Simulation summary

[GGA-PBE] BaMg2Cu2 in I4/mmm: density = 4.34 g/cm³, cohesive energy = 2.44 eV/atom, states at Fermi level = 0.55 per eV per atom
[GGA-PBE] GdAuSn in P63mc: density = 10.72 g/cm³, energy above competing phases = 17 meV/atom, cohesive energy = 4.13 eV/atom, states at Fermi level = 0.20 per eV per atom
[r²SCAN] CsHgIrF6 in Imma: density = 6.51 g/cm³, energy above competing phases = 65 meV/atom, cohesive energy = 3.43 eV/atom
[r2SCAN+U] CaVO3 in P-1: density = 4.28 g/cm³, energy above competing phases = 11 meV/atom [experiment: CaVO3 (perovskite type, Pnma): density = 4.291 g/cm³ (X-ray cell volume)]